DFT results

Y2SrH8 [P4/mmm]
functional: SevenNet-l3i5 (machine-learned potential)
remark: without LO-TO splitting
ω_max(Γ): 1450 cm^-1

Sn4Mo3ReW4 [Amm2]
functional: PBEsol
DOS near E_F (about ±0.4 eV): 0.429 states/eV per atom

PtAuSb2 [P-3m1]
functional: PET-OMat-S (machine-learned potential)
c44: 14.43 GPa
Poisson's ratio (Hill): 0.384
longitudinal sound speed in the polycrystalline material: 3.237 km s⁻¹
transverse elastic wave velocity in the polycrystal: 1.406 km s⁻¹
Debye temperature Θ_D from the average sound velocity: 166.2 K

Fe3AlInSi3 [P-1], +2% biaxial strain in the (001) plane, other dimensions held
functional: GW (G₀W₀@HSE06)
computed minimum direct band gap: 1.143 eV

In2Ga3N5 [R3m]
functional: BLYP
electron effective mass: 0.07 m_e

Ag5Pd3Al [Imm2]
functional: PBEsol
computed VBM–CBM gap: 0.0 eV

AuCs2Sb [Cmcm]
functional: evGW0@r²SCAN
computed VBM–CBM gap: 2.0 eV

Pb2Sn2SeTe3 [P3m1]
functional: rev-vdW-DF2
crystallographic density D_x: 5.825 g/cm^3
mean nearest-neighbour (NN) spacing: 2.931 Å
lattice parameter a: 4.171 Å
lattice parameter c: 21.07 Å
mean bond length between the Pb site and its 3 nearest neighbours: 2.914 Å